amorphous-phase ZrO2, reaction Zr-O + HCl → Zr-Cl + H-O of one molecule with one Zr-O bond, bare site, one typical 2.05 Å bond, target Zr with 7 O neighbors, leaving O with 3 Zr neighbors, angles to the bond 98° and 140°; r2SCAN+rVV10 (remark: a learned potential made the glass); QTAIM charge of the attacked Zr center: 2.67 e; q_Bader(leaving O): -1.34 e